{"formula": "Si₇C₃Ge₄", "sg": "P1", "case": "Sn incorporated on the Si sublattice (SnSi) (site 6 of 7), on 1 of 14 sublattice sites", "xc": "DFT-LDA", "mean density of states in a window of roughly ±0.4 eV centred on EF [states/eV per atom]": 0.088}
{"formula": "UMoC₂", "sg": "Pnma", "xc": "mTASK", "mean density of states in a window of roughly ±0.4 eV centred on EF [states/eV per atom]": 0.827}
{"formula": "In4GaAlSb6", "sg": "Pmm2", "case": "Pb substituting for In (site 2 of 4), 1 in 8", "xc": "hybrid DFT (HSE06)", "mean density of states in a window of roughly ±0.4 eV centred on EF [states/eV per atom]": 0.394}
{"formula": "Pd3Se8", "sg": "R-3", "case": "Fe substituting for Pd, 1 in 9", "xc": "DFT (r2SCAN)", "mean density of states in a window of roughly ±0.4 eV centred on EF [states/eV per atom]": 0.505}